Simulation summary

At the r2SCAN meta-GGA level, GdAl₂Si₂(0001) surface (space group P3̄m1) shows a work function of 4.2 eV.